compound, symmetry, case, functional, remark, result
α-cristobalite SiO2(101) surface with 4.9 single silanol groups/nm², -, "reaction Zn-O-H* + SiH(NMe2)3 → Zn-O-SiH(NMe2)2* + HNMe2 (next cycle's ligand exchange; following O-H* + ZnMe2 → O-ZnMe* + CH4 and then O-ZnMe* + H2O → O-Zn(OH)* + CH4; the grafted Zn is bonded to one O and one OH of the surface), 1.63 nm² supercell", RPBE//r2SCAN+rVV10, not checked against measurements; the reference surface relaxed to a lower form, "final-state energy with the by-product desorbed, referenced to the isolated reactants -0.57 eV; E_rxn at the preferred site among those considered (non-interacting reactants to non-interacting products) -0.39 eV"
aqueous-phase Sc–N bond scission by HF + H3O⁺ in the ScN model cluster ScCl2(H2O)-NHSc(OH)2(H2O), -, "3 more waters included explicitly, 1 mol dm⁻³ etchant with its components already associated, metal first takes up the new ligand", LC-ωPBE-D3(BJ)/SMD//B3LYP-D4, "this method missed its lab check; includes the metal's uptake of water; the metal may hold too few waters; forms with a further bridge, which can be much lower, were left out", "ΔG(separated reactants → reactant complex) at 25 °C -167.6 kJ mol⁻¹; Gibbs free energy change at 25 °C from the separated reactants to transition state 1 (Sc-F bond-forming step) -133.7 kJ mol⁻¹; Gibbs free energy of the intermediate (bond intact, new non-water ligand on the metal) relative to the separated reactants at 25 °C -195.4 kJ mol⁻¹; free energy of the product complex with respect to the isolated reactants at 25 °C -265.2 kJ mol⁻¹"
water-driven Si-N bond cleavage of SiF2-NH in cyclic SiF2NH(SiH2NH) (SiNx cluster) in aqueous solution, -, "3 additional explicit water molecules, pure water, associative mechanism", ωB97M-V/SMD//B3LYP-D4, this method missed its lab check; ωB97M-V's Si-N barriers are far below those from measured etch rates, gas-phase electronic energy term in the Gibbs free energy barrier ΔG‡ at 25 °C 18.7 kJ mol⁻¹; implicit solvation contribution to the free energy barrier at 25 °C -34.7 kJ mol⁻¹; ZPE part of the Gibbs barrier (25 °C) -1.4 kJ mol⁻¹; ΔH_therm contribution to ΔG‡(25 °C) -2.8 kJ mol⁻¹; contribution of the entropy of activation to ΔG‡ at 25 °C (−TΔS‡) 47.8 kJ mol⁻¹
elementary step Ru(cyclo-CH2CHCHCHCHCH)(C6H6)* → Ru(C6H6)* + cyclo-CH2CHCHCHCHCH* on RuAl(110) (Al/Ru-terminated), -, -, harmonic transition-state theory on RPBE//rev-vdW-DF2, "an adsorbate's ring lies on the surface, and has nearly left its metal", log10 kf(200 °C) in s⁻¹ 10.0; log10 kf(300 °C) in s⁻¹ 10.5; log10 kf(400 °C) in s⁻¹ 11.0
bare GaN(10-10), -, "ordered monolayer of the thiol C12H10S (R-SH → RS* + H*, R = biphenyl-4-yl, H* on a surface anion), 3.04 molecules per nm², 1 per cell", rev-vdW-DF2, -, "average number of bonds between adsorbate and surface, Nb 2 per molecule; average S(molecule)–Ga(surface) bond distance 2.55 angstrom"
amorphous InZnO_x (In/Zn = 1/5), -, "Zn atom (bonded to 5 O; to 4 O without the defect; 3.86 Å from the defect) at interstitial H (charge -1; as H on metal; nearest metals Zn at 1.7 Å, In at 1.9 Å, In at 2.8 Å, Zn at 2.8 Å and Zn at 2.9 Å)", HSE06 on r2SCAN geometries, such values missed their lab check; a learned potential made the glass; usually not the lowest form at this charge, C_Q(⁶⁷Zn) -11.3 MHz
4H-SiC, P63mc, "Tc on Si's site, 4H polytype, charge 0, spin 1/2, on the quasi-cubic site of Si, about C1 symmetry, nucleus: Si with 4 C at 1.88 to 1.90 Å, 3.04 Å from the atom with the most spin", r2SCAN on HSE06 geometries, the isotropic part lacks core polarization, ²⁹Si Fermi contact term -21.7 MHz; anisotropic HF interaction constant b for ²⁹Si (defined by A∥ = a + 2b) -1.88 MHz
gaseous GeFCl, -, name: chlorofluorogermylene, binary-encounter-Bethe (BEB) theory on G0W0 levels//ωB97X-D3(BJ), not checked against measurements, total electron ionization cross section at 100 eV 7.49 Å²; total electron ionization cross section at 200 eV 5.99 Å²; total electron ionization cross section at 500 eV 3.55 Å²; total electron ionization cross section at 1000 eV 2.16 Å²
clean Si(001)-2×1, -, "band of the antisymmetric Si-Cl stretch of Cl bonded to Si (2 modes per cell) at the reacting site after the step SiHCl3(g) → SiCl3* + H* (at the two atoms of one dimer (bare Si and bare Ge)), 2.4 nm² cell", GGA-PBEsol, not checked against measurements; the product may have lower forms, out-of-plane IR intensity per cell 39 km/mol
clean (0001) surface of β-Si3N4, -, "N atom (in C2H8NSi; bonded to 2 C and Si, and to Si of the surface) of reacted SiH3(NMe2) (split into C2H8NSi (on N and Si) and H (on Si)), coverage = 0.67/nm2", r2SCAN ΔSCF on r2SCAN+rVV10 geometries, "not checked against measurements; the surface is metastable, as it has a lower form; other products may be lower", core-level N 1s binding-energy shift (relative to N bonded to 2 C and Si in gaseous SiH3(NMe2)) 1.87 eV; initial-state part of the N 1s shift (relative to N bonded to 2 C and Si in gaseous SiH3(NMe2)) 3.45 eV; final-state (screening) part of the N 1s shift (relative to N bonded to 2 C and Si in gaseous SiH3(NMe2)) -1.58 eV
"amorphous mixed oxide of indium, gallium and zinc in the atomic proportions 1:1:4", -, "O atom (bonded to 2 In and 2 Zn; 2.60 Å from the defect) at an O vacancy holding two H (charge 0; as two H on metals; the missing O was bonded to 2 In and 2 Zn; nearest metals In at 2.0 Å, Zn at 2.1 Å, Zn at 2.2 Å, In at 2.9 Å and Ga at 3.1 Å)", r²SCAN, not checked against measurements; a learned potential made the glass; with the core hole its sign may differ, O 1s XPS binding energy shift (initial-state approximation) referenced to the mean of all O sites in the defect-free film -0.47 eV; initial-state ΔBE(O 1s) vs. the same atom without the defect 0.18 eV
reaction Mo((CH3)3CN)2(N(CH3)2)2(g) + 2 SiH4(g) → MoSi2(s) + 2 CH3C(CH2)CH3(g) + 2 CH3NCH2(g) + 6 H2(g) + N2(g), -, -, ωB97M-V with measured sublimation enthalpies and rev-vdW-DF2's formation energy of the solid, this method missed its lab check, "change in enthalpy on reaction, ΔH, at 298 K -0.05 eV"